Computed values

Compound & Symmetry & Case & Theory & Result \\
\hline
FeSi4P4 & P1 & - & HSE & volume 15.7 Å³/atom \\
ordered ScTa₀.₅Nb₀.₅O₄ & C2 & nitrogen-on-oxygen substitution (site 4 of 4), 1 out of 32 & r²SCAN & substitution energy 5.40 eV \\